* ordered Ga0.25Al0.75As0.75Sb0.25 in No. 156, neutral arsenic-site vacancy (next to 3 Al and 1 Ga), vs. pure elements, 32 atoms/cell: r2SCAN+D4 E_form 4.25 eV
* ordered BiSbS1.5Te1.5, neutral bismuth-on-tellurium antisite (next to 2 Bi and 1 Sb) in a sheet, vs. pure elements, 20 atoms/cell: LAK (remark: doubtful: it includes the strain energy of another functional's geometry) E_form 0.85 eV
* Sc3NiCu2 in No. 65, neutral scandium-on-nickel antisite, vs. pure elements, 24 atoms/cell: r²SCAN E_form 2.16 eV
* YAgSeTe in No. 35, neutral yttrium-site vacancy (next to 4 Se and 2 Te), vs. pure elements, 32 atoms/cell: BLYP (remark: doubtful: it includes the strain energy of another functional's geometry) E_form 5.73 eV
* TiNb5Al2C4 in No. 164, neutral titanium-on-aluminum antisite, vs. pure elements, 48 atoms/cell: GGA-PBEsol E_form 1.09 eV
* LaRhAl11 in No. 2, neutral aluminum-site vacancy (next to 9 Al, 2 La and 1 Rh), vs. pure elements, 26 atoms/cell: MACE-MPA-0 (machine-learned potential) E_form 0.54 eV
* ordered Ga0.25Al0.75As0.5P0.5 in No. 6, neutral arsenic-site vacancy (next to 4 Al), vs. pure elements, 32 atoms/cell: PET-OMat-S (machine-learned potential) E_form 3.59 eV
* V2CdBr6, neutral bromine-site vacancy (next to 1 Cd and 2 V) in a sheet, vs. pure elements, 27 atoms/cell: GGA-PBEsol (remark: not the ground state) E_form 2.89 eV
* GdCo2Si2 in No. 139, neutral nitrogen interstitial, vs. pure elements, 40 atoms/cell: GGA-PBEsol E_form -0.43 eV
* LaScNiP2 in No. 186, neutral lanthanum-on-scandium antisite, vs. pure elements, 30 atoms/cell: HSE (remark: doubtful: it includes the strain energy of another functional's geometry) E_form 1.19 eV
* Ga5Al2As5Sb2 in No. 1, neutral arsenic self-interstitial, vs. pure elements, 28 atoms/cell: r²SCAN E_form 3.06 eV
* Ga2Al5As2Sb5 in No. 160, neutral gallium-on-antimony antisite (site 5 of 5), vs. pure elements, 42 atoms/cell: HSE (remark: doubtful: it includes the strain energy of another functional's geometry) E_form 2.00 eV
* CsLiTlBi in No. 160, neutral thallium-site vacancy, vs. pure elements, 32 atoms/cell: SG4 (remark: doubtful: it includes the strain energy of another functional's geometry) E_form 0.77 eV
* Zr3InB in No. 221, neutral zirconium-site vacancy, vs. pure elements, 35 atoms/cell: HSE (remark: doubtful: it includes the strain energy of another functional's geometry) E_form 3.74 eV
* Mg4YCu2 in No. 166, neutral carbon interstitial, vs. pure elements, 28 atoms/cell: rMS-RPBEl (remark: doubtful: it includes the strain energy of another functional's geometry) E_form 1.13 eV
* TaWIr6 in No. 123, neutral tantalum-on-iridium antisite (site 1 of 2), vs. pure elements, 32 atoms/cell: GGA-PBEsol E_form 0.29 eV